Computed values

LDA (VWN) gives LaYAlGa (I-4m2) a D(E) averaged from about 0.4 eV below to about 0.4 eV above EF of 0.558 states/eV per atom.
hybrid DFT (HSE06) gives a neutral Ag vacancy (5-fold site) in BaAg3In4 (P4/mmm) (32-atom cell) a D(E) averaged from about 0.4 eV below to about 0.4 eV above EF of 0.377 states/eV per atom.
DFT (PBEsol) predicts that gamma′-Fe₃PtN has a D(E) averaged from about 0.4 eV below to about 0.4 eV above EF of 0.926 states/eV per atom, a spin polarization P close to the Fermi level of -48.40 %, a VRH shear modulus G of 112.8 GPa, a Hill Young's modulus EH of 292.8 GPa, a C11 of 416.1 GPa and a C12 of 154.6 GPa.
hybrid DFT (HSE06) gives the point defect Lu_Y (15-fold site) in Y₅AgZn₂ (Fmmm) (site fraction 1/20) a D(E) averaged from about 0.4 eV below to about 0.4 eV above EF of 0.820 states/eV per atom.
SG4 gives the point defect La_Ca⁰ in CaLaSe₂ (I4₁/amd) (calculated in a cell of 32 atoms) a D(E) averaged from about 0.4 eV below to about 0.4 eV above EF of 0.418 states/eV per atom.
optB88-vdW gives a neutral Se vacancy (site 1 of 5) in TaW3S3Se5 (Cm) (24-atom cell) a D(E) averaged from about 0.4 eV below to about 0.4 eV above EF of 0.351 states/eV per atom.
hybrid DFT (HSE06) predicts that the point defect Zn_Mn in manganese aluminum (MnAl) (Pm-3m) (site fraction 1/16) has a D(E) averaged from about 0.4 eV below to about 0.4 eV above EF of 0.307 states/eV per atom, a spin polarization P close to the Fermi level of -49.99 %, a net spin magnetic moment per cell of 54.47 Bohr magnetons and a largest atomic spin magnetic moment of 4.026 Bohr magnetons.
DFT (PBEsol) gives Heusler FeCo₂Ga a D(E) averaged from about 0.4 eV below to about 0.4 eV above EF of 0.480 states/eV per atom, a spin polarization P close to the Fermi level of -8.43 % and a largest atomic spin magnetic moment of 2.769 Bohr magnetons.
r²SCAN+D3(BJ) predicts that Al₃Se₄ (C2/m) has a D(E) averaged from about 0.4 eV below to about 0.4 eV above EF of 0.177 states/eV per atom.
BEEF-vdW gives NbMoCN (P-6m2) a D(E) averaged from about 0.4 eV below to about 0.4 eV above EF of 0.373 states/eV per atom.
DFT (r2SCAN) predicts that the point defect Sb_P (4-fold site) in Eu₃Cu₂Zn₂P₄ (P-3m1) (site fraction 1/12) has a D(E) averaged from about 0.4 eV below to about 0.4 eV above EF of 1.444 states/eV per atom, a spin polarization P close to the Fermi level of 97.88 %, a net spin magnetic moment per cell of 63 Bohr magnetons and a largest atomic spin magnetic moment of 6.861 Bohr magnetons.
DFT (r2SCAN) predicts that the point defect Hf_Ti in Ti₆Al₂N (Fm-3m) (site fraction 1/24) (remark: doubtful: the cells may differ in a second way, such as a distortion that only some of them made, so their differences needn't come from the stated change) has a D(E) averaged from about 0.4 eV below to about 0.4 eV above EF of 0.951 states/eV per atom.
DFT (r2SCAN) predicts that the point defect W_Ti⁰ (14-fold site) in Ti₂V₅W₅ (P3m1) (calculated in a cell of 36 atoms) has a D(E) averaged from about 0.4 eV below to about 0.4 eV above EF of 1.062 states/eV per atom.
hybrid DFT (HSE06) predicts that Pt₂CuAl₃ (P-4m2) has a D(E) averaged from about 0.4 eV below to about 0.4 eV above EF of 0.318 states/eV per atom.
DFT (r2SCAN) gives the point defect Vac_Cu⁰ (next to 8 Pt and 4 Ru) in RuPt₄Cu₂Al (P4/mmm) (calculated in a cell of 32 atoms) a D(E) averaged from about 0.4 eV below to about 0.4 eV above EF of 0.870 states/eV per atom.
r²SCAN+SOC gives the point defect W_Ti in Zr₅Ti₂N₇ (R-3m) (dopant: W, 16.7%) a D(E) averaged from about 0.4 eV below to about 0.4 eV above EF of 0.358 states/eV per atom.
hybrid DFT (HSE06) gives the point defect Mo_Hf (14-fold site) in Hf₃AlN (Cmcm) (site fraction 1/18) a D(E) averaged from about 0.4 eV below to about 0.4 eV above EF of 0.364 states/eV per atom.
DFT (LDA) gives the point defect Vac_Co⁰ (next to 12 Co) in TiCo₇ (Fm-3m) (calculated in a cell of 32 atoms) a D(E) averaged from about 0.4 eV below to about 0.4 eV above EF of 1.396 states/eV per atom, a spin polarization P close to the Fermi level of -39.91 %, a net spin magnetic moment per cell of 33.63 Bohr magnetons and a largest atomic spin magnetic moment of 1.509 Bohr magnetons.
hybrid DFT (HSE06) predicts that a neutral Be vacancy (10-fold site) in Be12Mo (I4/mmm) (52-atom cell) has a D(E) averaged from about 0.4 eV below to about 0.4 eV above EF of 0.126 states/eV per atom.
DFT (LDA) gives Co substituting for Ir in TiIrPdCu (F-43m) (1 in 8) a D(E) averaged from about 0.4 eV below to about 0.4 eV above EF of 0.417 states/eV per atom, a net spin magnetic moment per cell of 0.003 Bohr magnetons and a largest atomic spin magnetic moment of 0.001 Bohr magnetons.
optB88-vdW gives Nb3Te (Pm-3n) a D(E) averaged from about 0.4 eV below to about 0.4 eV above EF of 0.543 states/eV per atom.
r²SCAN+SOC predicts that Ti₃Pd₂PtIn₃ (P-62m) has a D(E) averaged from about 0.4 eV below to about 0.4 eV above EF of 0.466 states/eV per atom, a largest atomic spin magnetic moment of 0.546 Bohr magnetons and a maximum absolute site-resolved orbital moment m_orb of 0.007 Bohr magnetons.
hybrid DFT (HSE06) gives HfRhPtAl (I-4m2) a D(E) averaged from about 0.4 eV below to about 0.4 eV above EF of 0.154 states/eV per atom.
DFT (r2SCAN) gives A15 Nb₃Rh a D(E) averaged from about 0.4 eV below to about 0.4 eV above EF of 0.823 states/eV per atom.